Computed values

## C_O in orthorhombic Hf$_{0.5}$Zr$_{0.5}$O$_{2}$ between TiN(111) electrodes with 5.6 extra O per nm², mixed Ti/Zr site (3 Ti, 1 Zr), 1.4 Å from the electrode's outermost plane at interface 2, 6.3×10¹³ cm⁻²
LAK results
remark: one site in one model; the oxide holds a little charge at the Fermi level; only its sign was checked against measurements
electron Schottky barrier shift (positive if the effective work function rises): 0.12 eV

## SiO$_{2}$ (amorphous, 4.1 surface OH per nm²), C atom (in a molecule with no bond to the surface; bonded to 2 H and 2 C) of intact adsorbed Si(nPr)Cl3, adsorbate coverage of 0.69 per nm²
r2SCAN ΔSCF on r2SCAN+rVV10 geometries results
remark: not checked against measurements; one small patch, and a learned potential made the glass; the surface is metastable, as it has a lower form
core-level C 1s binding-energy shift (relative to C bonded to 2 H and 2 C in gaseous Si(nPr)Cl3): -0.83 eV
initial-state part of the C 1s shift (relative to C bonded to 2 H and 2 C in gaseous Si(nPr)Cl3): -0.04 eV
final-state (screening) part of the C 1s shift (relative to C bonded to 2 H and 2 C in gaseous Si(nPr)Cl3): -0.79 eV